DFT results

We ran r²SCAN+rVV10//rev-vdW-DF2 on CH3C(C)CH3(ads) → CH3C(C)CH2(ads) + H(ads) on the Ru(10-11) surface (remark: not checked against measurements) and found that its reaction energy at infinite separation of the adsorbed species is -0.67 eV.
When the reaction O-H* + Hf(MeCp)2Me(OMe) → O-Hf(MeCp)2Me* + MeOH (Hf(MeCp)2Me(OMe) = methoxo(methyl)bis(methylcyclopentadienyl)hafnium) at a full inhibitor layer of acetylacetone (enol) (bound by Hacac + OH* → C5H7O2* + H2O; 3.3 per nm²), less one molecule per cell, on amorphous HfO2 with 6.7×10¹⁴ OH/cm² (1.19 nm² supercell) is calculated with optB88-vdW//r²SCAN+rVV10 (remark: not checked against measurements; a spectator ligand has slipped on or left its metal; a surface atom is drawn up, over an unknown barrier; one patch of a glass that a learned potential made), the E(adsorbed products) − E(separated reactants) is 0.69 eV.
When the reaction Ru(tmm)(CO)3 → Ru(tmm)(CO)2* + CO* (Ru(tmm)(CO)3 = tricarbonyl(trimethylenemethane)ruthenium) at a full inhibitor layer of bis(dimethylamino)dimethylsilane (bound by SiMe2(NMe2)2 → SiC4H12N* + C2H6N*; 1.1 per nm²) on clean TiN (100) facet (1.78 nm² supercell) is calculated with rev-vdW-DF2//r²SCAN+rVV10 (remark: not checked against measurements), the E(adsorbed products) − E(separated reactants) is 0.48 eV.
We ran rev-vdW-DF2//r²SCAN+rVV10 on the reaction [C5H4N]* + Mo(cht)(CO)3 → [C5H4N]Mo(cht)(CO)2* + CO (Mo(cht)(CO)3 = tricarbonyl(cycloheptatriene)molybdenum) at a full inhibitor layer of pyridine (bound by pyridine → C5H4N* + ½ H2; 4.6 per nm²) on bare (110) face of molybdenum (1.54 nm² supercell) (remark: not checked against measurements; a spectator ligand has slipped on or left its metal) and found that its E(adsorbed products) − E(separated reactants) is 0.77 eV and its net reaction energy with reactants and products at infinite separation is 2.83 eV.
When the dissociation of adsorbed SiH2F into adsorbed SiH2 and adsorbed F on the Ru/Si-terminated (110) surface of CsCl-type RuSi is calculated with RPBE//rev-vdW-DF2 (remark: not checked against measurements), the reaction energy at infinite separation of the adsorbed species is 0.84 eV.
When the reaction O-H* + O-SiH2(NEt2)* → (O)2SiH2* + HNEt2 (later ligand exchange; following O-H* + SiH2(NEt2)2 → O-SiH2(NEt2)* + HNEt2; the grafted Si is bonded to one O of the surface) on amorphous SiO2 with 4.1 OH per nm² (1.45 nm² cell) is calculated with r²SCAN+rVV10 (remark: not checked against measurements; one patch of a glass that a learned potential made), the E_rxn to the isolated products, best site sampled is 0.11 eV.
When *SiBr2Cl2 → *SiBr2Cl + *Cl on NbSi2(10-12) (Si-terminated) is calculated with optB88-vdW//rev-vdW-DF2 (remark: not checked against measurements), the reaction energy at infinite separation of the adsorbed species is -1.22 eV.
When the reaction Si-H* + SiHCl3 → Si-SiCl3* + H2 on Si(110) surface with each topmost Si atom capped by one hydrogen atom (1.25 nm² supercell) is calculated with optB88-vdW//r²SCAN+rVV10 (remark: not checked against measurements), the E(adsorbed products) − E(separated reactants) is -0.24 eV, the net reaction energy with reactants and products at infinite separation is -0.16 eV and the energy cost of desorbing the volatile by-product is 0.08 eV.